Sb$_4$Se$_3$Te$_3$(010) surface in No. 12, 8.3 Å thick layer / HSEsol / conduction band minimum below the vacuum level: 4.08 eV
Sb$_4$SSe$_5$, freestanding sheet / GGA-PBE / conduction band minimum below the vacuum level: 4.82 eV
Sc$_2$InN$_3$(110) surface in No. 139, 6.9 Å thick layer / DFT-LDA / conduction band minimum below the vacuum level: 3.19 eV
beta-PtI$_2$(010) surface, 17.0 Å thick layer / GGA-PBEsol / conduction band minimum below the vacuum level: 5.02 eV